{"formula": "monoclinic CoPdTe4", "sg": "C2/m", "xc": "r²SCAN+rVV10", "electrons per atom (filled shells, Te 5p)": 4.1, "band centre from the Fermi level (filled shells, Te 5p) [eV]": -3.40}